First-principles data

1. ZnCd3Te2Se2 (C2, No. 5): optB88-vdW (remark: doubtful: it includes the strain energy of another functional's geometry) energy of mixing from Cd3ZnTe4 and Cd3ZnSe4 in the I-42m structure 7.277 meV/atom